WC predicts that InAl₂B₂As₅ [P1] (P1 site ordering, fraction of unlike pairs = 63%) (remark: doubtful: it includes the strain energy of another functional's geometry) has an energy per atom referenced to the Cm-ordered phase with 37% unlike pairs of -20.14 meV atom⁻¹.
r2SCAN predicts that KYHfTiO₆ [F4̄3m] (under 4 GPa pressure) has an atomic volume of 12 A^3/atom.
rVV10 predicts that Sc₄SSeTe₄ [Cm] (remark: doubtful) has an electron effective mass m* of 0.62 m₀.
PBEsol predicts that CaLaZn [I4mm] has a formation energy of -0.2 eV per atom.
PBEsol gives Lu₂CrAlO₆ [P4/mmm] (remark: not the ground state) a formation energy of -2.8 eV per atom.
PBEsol predicts that AgIn5 [I4/mcm] (at 3 GPa) has an atomic volume of 23 A^3/atom.
revTPSS gives MgCoIrSn [F4̄3m] (+3% biaxial (110) strain at constant perpendicular cell length) a density of states within about 0.2 eV of the Fermi energy of 0.453 states/eV per atom, a Fermi-surface average of v_F of 5.236 10⁵ m/s, a DOS spin polarization near E_F of 28.65 % and a highest spin moment of any atom of 0.832 Bohr magnetons.
SevenNet-0+D3(BJ) (machine-learned potential) predicts that BiHBrI [P3m1] has a minimum optical phonon frequency ω_min at the Γ point (imaginary modes negative) of -96.84 cm⁻¹.
v2-sregTM predicts that 1T-molybdenum(IV) sulfide [P3̄m1] (under 2 GPa pressure) has a density of states within about 0.2 eV of the Fermi energy of 0.414 states/eV per atom and a Fermi-surface average of v_F of 3.966 10⁵ m/s.
r2SCAN gives AuInS2 [P42/m] (+0.5% biaxial strain in the (001) plane) (remark: doubtful: it relaxed to a cell whose proportions differ from the given one's by over 8%) an atomic volume of 30 A^3/atom.
HSE06 predicts that MnAu₇ [Fm3̄m] (keeping the MnRh₇ lattice) has a calculated bandgap of 0.0 eV.
GW (G₀W₀@HSE06) gives ordered Si₀.₅Sn₀.₅ [I4̄] a calculated minimum direct band gap of 1.588 eV.
r2SCAN+D3(BJ) predicts that Rn [P6₃/mmc] has an atomic volume of 66 A^3/atom.
PET-OMat-S (machine-learned potential) gives SrGa2P2 [P63/mmc] a bulk modulus K of 60 GPa.
r2SCAN predicts that niobium subcarbide (Nb₂C) [P3̄m1] has a density of states within about 0.2 eV of the Fermi energy of 0.331 states/eV per atom and a Fermi-surface average of v_F of 3.376 10⁵ m/s.
PET-OMAD-S (machine-learned potential) gives Ca₃Cd₂AsP₃ [Cm] (remark: without LO-TO splitting) an ω_max(Γ) of 334 cm⁻¹.
HSEsol predicts that 6R-tantalum(IV) selenide (biaxially strained by +0.5% in the (0001) plane) has a density of states within about 0.2 eV of the Fermi energy of 0.487 states/eV per atom.
PBEsol+DMFT predicts that RhNi₇ [Fm3̄m] (biaxially strained by -0.8% in the (001) plane) has a largest screened d-shell local moment in the paramagnetic phase of 0.407 Bohr magnetons, a max. instantaneous d moment of 1.226 Bohr magnetons and a m*/m_band of 2.095.
PBEsol gives K2NiF4-type dicalcium germanate (biaxially strained by +1.5% in the (100) plane) a strong-absorption onset (α = 10 μm⁻¹) of 4.498 eV, a 589 nm reflectivity of 12.44 %, an optical constant n at 589 nm of 2.090, a k at 589 nm of 0.000, an optical constant n at 193 nm of 2.402 and a k at 193 nm of 0.990.
GW (G₀W₀@PBE) predicts that Sr2AgCuS2F2 [P-4m2] has a calculated minimum direct band gap of 2.179 eV and a median photon energy hν for optical transitions of 7.125 eV.
PBEsol gives ZrAgIn [P6̄2m] a minimum optical phonon frequency ω_min at the Γ point (imaginary modes negative) of 67.80 cm⁻¹.
HSE06 predicts that Li₄SnSiS₆ [P1] (+4.5% strain applied along the [100] axis) has a maximum first-shell S–neighbour separation r_max of 2.616 angstrom and a ⟨ε_⊥⟩ of -1.252 %.
TM predicts that VFe₈ [I4/mmm] (biaxially strained by +1.5% in the (001) plane) (remark: doubtful) has a magnetic moment of 1.8 Bohr magnetons per atom.
HSE06 gives Zr2GaB [R-3m] (-1% biaxial strain in the (11-20) plane) an atomic volume of 17 A^3/atom.